Calculated properties

## Rb$_{2}$AgCuBr$_{4}$Cl$_{2}$ (I4/mmm), point defect Cu$_\text{Ag}^{0}$, 40-atom cell, from the pure elements
DFT-HSE06 results
remark: doubtful: it includes the strain energy of another functional's geometry
defect formation energy: -0.40 eV

## Ti3Ta2NbRu6 (I4/mmm), neutral Ta-on-Ti antisite (site 1 of 2), 24-atom cell, from the pure elements
DFT-HSE06 results
remark: doubtful: it includes the strain energy of another functional's geometry
defect formation energy: 1.32 eV

## Pb$_{2}$CdSe$_{2}$Te (P-3m1), point defect V$_\text{Pb}^{0}$, 24-atom cell, from the pure elements
DFT (LDA) results
remark: doubtful: it includes the strain energy of another functional's geometry
defect formation energy: 2.21 eV

## ZrNbRu$_{2}$ (P4/mmm), point defect Nb$_\text{Ru}^{0}$, 32-atom cell, from the pure elements
DFT (LDA) results
remark: doubtful: it includes the strain energy of another functional's geometry
defect formation energy: -0.25 eV

## La$_{2}$SeF$_{2}$Cl$_{2}$ (R-3m), point defect V$_\text{La}^{0}$, 28-atom cell, from the pure elements
r²SCAN+D3(BJ) results
remark: doubtful: the cell, or its vacuum, may be too small for this result
defect formation energy: 10.53 eV

## YCu$_{2}$Sb$_{2}$S$_{2}$O$_{4}$ (I4/mmm), point defect V$_\text{Sb}^{0}$, 44-atom cell, from the pure elements
r²SCAN+D3(BJ)-ATM+SOC results
remark: doubtful: it includes the strain energy of another functional's geometry
defect formation energy: 2.70 eV

## LaIrGe (P6$_{3}$/mmc), point defect V$_\text{Ge}^{0}$, 24-atom cell, from the pure elements
DFT-HSE06 results
remark: doubtful: it includes the strain energy of another functional's geometry
defect formation energy: 2.61 eV

## Hf2Fe3Sn (P63/mmc), neutral Sn vacancy, 36-atom cell, from the pure elements
MS-PBEl results
remark: doubtful: it includes the strain energy of another functional's geometry
defect formation energy: 3.51 eV

## MgIn2SnO6 (R3), neutral Xe interstitial, 40-atom cell, from the pure elements
GAM results
defect formation energy: 10.07 eV

## Mg3Cd2ZnSe6 (P3m1), neutral Mg vacancy (site 1 of 3), 48-atom cell, from the pure elements
r²SCAN+D3(BJ)-ATM results
remark: doubtful: it includes the strain energy of another functional's geometry
defect formation energy: 5.43 eV

## Ba2SrV2O8 (R-3m), neutral Sr interstitial, 26-atom cell, from the pure elements
DFT-r2SCAN results
defect formation energy: 5.12 eV

## Cd$_{3}$HgSe$_{2}$Te$_{2}$ (Pm), point defect Hg$_\text{Cd}^{0}$ (site 3 of 3), 32-atom cell, from the pure elements
PET-MAD-S 1.6 (machine-learned potential) results
defect formation energy: 0.81 eV